Calculated properties

We ran PW91 on KErH2 (P-3m1, trigonal) and found that its calculated energy gap is 0.0 eV.
We ran DFT-LDA on a sheet of WMoO6 (+0.8% biaxial strain in its plane) and found that its calculated min. direct gap is 2.453 eV.